First-principles data

According to r²SCAN, InP (F-43m) with Pb on 6.25% of the In sites (1.2×10²¹ cm⁻³) (periodic array of neutral dopants, at the undoped r2SCAN+rVV10 lattice, site symmetry -43m) (remark: not checked against measurements) has an average Pb nearest-neighbor distance of 2.696 Å, a displacement of the Pb atom from its ideal lattice site of 0.00 Å, a mag. moment/dopant of 0.92 Bohr magnetons and a mean radius R1 of the replaced atom's first coordination shell in the dopant-free host of 2.549 Å.